Computed values

| Formula | Symmetry | Theory | Electrons per atom (filled shells, Rb 4p) | Band centre from the valence band top (filled shells, Rb 4p) [eV] | Electrons per atom (filled shells, Te 5s) | Band centre from the valence band top (filled shells, Te 5s) [eV] | Electrons per atom (filled shells, Te 5p) | Band centre from the valence band top (filled shells, Te 5p) [eV] |
|---|---|---|---|---|---|---|---|---|
| Rb₂Se₂Te | Cmc2₁ | r²SCAN+rVV10 | 6.0 | -10.97 | 1.8 | -11.10 | 4.0 | -2.91 |